crystal	symmetry	functional	remark	energy of mixing from Ba2Sb and Ba2P in the I4/mmm structure [meV/atom]
Ba8Sb3P	Amm2	r²SCAN+SOC	doubtful: the cell and its end members may not have kept one structure	14.62
Ba4SbP	Cmcm	PET-MAD-S 1.6 (machine-learned potential)	doubtful: the cell and its end members may not have kept one structure	27.16